{"formula": "hexagonal HoHg3", "sg": "P63/mmc", "xc": "DFT-r2SCAN", "atomic volume [Å³/atom]": 23.0}